Computed values

Within r2SCAN+rVV10, tetragonal Cs<sub>2</sub>CuAuBr<sub>6</sub> (space group I4/mmm, tetragonal) is found to have a ρ of 5.33 g/cm^3, a decomposition energy ΔE<sub>d</sub> (compound minus competing phases) of -10 meV/atom and a cohesive energy of the solid of 2.92 eV/atom.
Within DFT-HSE06, half-Heusler ZrCoBi is found to have a calculated minimum direct band gap of 2.31 eV.
Within DFT-r2SCAN, ScZrCu2 (space group P4/mmm) is found to have a net magnetic moment μ of 0.00 μ_B/atom.
tetragonal SrTiN<sub>2</sub> (space group P4/nmm, tetragonal) was studied in the RPA on formation and cohesion (on PBEsol's orbitals), where its cohesive energy E<sub>coh</sub> from ACFDT-RPA equals 5.30 eV/atom.
Within r2SCAN+U+rVV10, CsMnCl4 (space group Cmcm) is found to have a formation energy per atom of -1.61 eV/atom.
rhombohedral MgIn<sub>2</sub>Se<sub>4</sub> (space group R-3m, rhombohedral) was studied in DFT-r2SCAN, where its ρ equals 4.83 g/cm^3, its decomposition energy ΔE<sub>d</sub> (compound minus competing phases) equals -15 meV/atom and its cohesive energy of the solid equals 3.30 eV/atom.
Within DFT-PBE, tetragonal CuInI<sub>4</sub> (space group I-4, tetragonal) is found to have a net magnetic moment μ of 0.00 μ_B/atom.
monoclinic Li<sub>4</sub>CuAlS<sub>4</sub> (space group P2<sub>1</sub>/m, monoclinic) was studied in DFT-PBE, where its calculated electronic band gap equals 2.51 eV.
Within DFT-r2SCAN, monoclinic LiSmO<sub>2</sub> (space group C2/m, monoclinic) is found to have a ρ of 6.62 g/cm^3 and a decomposition energy ΔE<sub>d</sub> (compound minus competing phases) of 15 meV/atom. Experiment gives LiSmO2 (δ, P21/c) a density of 6.64 g/cm³ (powder, from unit cell).
orthorhombic Fe<sub>3</sub>AlO<sub>6</sub> (space group Pna2<sub>1</sub>, orthorhombic) was studied in DFT-r2SCAN, where its net magnetic moment μ equals 0.00 μ_B/atom.
Within r2SCAN+U, rhombohedral Ni<sub>12</sub>Fe<sub>11</sub>TiO<sub>32</sub> (space group R32, rhombohedral) (remark: the magnetic order is undecided) is found to have a net magnetic moment μ of 0.11 μ_B/atom.
orthorhombic UHfTe<sub>3</sub> (space group Cmcm, orthorhombic) was studied in DFT-PBE, where its net magnetic moment μ equals 0.65 μ_B/atom.